Computed values

Task: estimate the revPBE result for the (010) surface of Ca2PdCd (space group Amm2) (6.2 Å film).
Answer: N(E) within ~0.2 eV of EF 0.490 states/eV per atom

Q: What does r2SCAN give for Ni2KSe2 (space group I4/mmm)?
A: The N(E) within ~0.2 eV of EF is 1.047 states/eV per atom.

Task: estimate the PBEsol result for the (11-20) surface of TaNbC2 (space group P-6m2) (5.5 Å film).
Answer: N(E) within ~0.2 eV of EF 0.268 states/eV per atom

Q: What does PBEsol give for the (11-20) surface plane of Cu2ScN2I (space group P-6m2) (film thickness 8.1 Å)?
A: The N(E) within ~0.2 eV of EF is 0.634 states/eV per atom.

Q: What does PBEsol give for the (0001) surface of C40 NbSi2 (space group P6222) (10.9 Å film)?
A: The N(E) within ~0.2 eV of EF is 0.755 states/eV per atom.

Task: estimate the r2SCAN result for the (001) surface of CoNiAl2 (space group P21) (13.7 Å film).
Answer: N(E) within ~0.2 eV of EF 0.645 states/eV per atom

Q: What does PBE give for SnSi2Ge3 (space group P3m1) (remark: doubtful)?
A: The N(E) within ~0.2 eV of EF is 0.052 states/eV per atom.

Task: estimate the PBEsol result for the (11-20) surface plane of InAg (space group P-6m2) (film thickness 7.9 Å) (remark: doubtful).
Answer: N(E) within ~0.2 eV of EF 0.331 states/eV per atom